Simulation summary

crystal & symmetry & theory & surface energy γ [J m-2] \\
\hline
Y$_{5}$S$_{7}$ (31$\bar{1}$) surface & C2/m, monoclinic & r2SCAN+rVV10 & 0.82 \\